Computed values

bcc Mo(110) / 4 atomic planes of W2N (fcc metal with ordered N in half of its octahedral holes)(001) / bcc Mo(110) junction, stacking sequence from the bottom, 8:3:8 surface-cell match, coherency strain at most 2.6%, relative azimuthal rotation of close-packed rows between neighbours 8° then 8° / DFT (PBEsol) (remark: the same calculation in r2SCAN missed its lab check; an idealized interface; a layer is distorted or partly rebuilt; a lower structure may exist) / work of adhesion (between the lower Mo and the W2N): 5.00 J/m²
Si-terminated fluorite CoSi2(111) / 7 atomic planes of N-terminated rock-salt TaN(111) / Si-terminated fluorite CoSi2(111) junction, written from the bottom layer up, lattice-matched with 9:13:9 surface cells, strains up to 0.4%, close-packed rows misoriented by 14° at the lower interface and 14° at the upper, upper lead in the same crystal orientation as the lower / DFT (r2SCAN) (remark: this method missed its lab check; an idealized interface; a layer is distorted or partly rebuilt; counted to the lower form of the bare face) / work of adhesion (between the lower CoSi2 and the TaN): 1.06 J/m² / work of adhesion (between the TaN and the upper CoSi2): 0.92 J/m²
C40 VSi2(0001) / 4 atomic planes of hcp Ru(0001) / C40 VSi2(0001) junction, bottom layer first, 1, 3 and 1 surface cells matched in that order, strain at most 2.2%, close-packed rows parallel / DFT (PBEsol) (remark: the same calculation in r2SCAN missed its lab check; an idealized interface) / work of adhesion (between the lower VSi2 and the Ru): 5.20 J/m²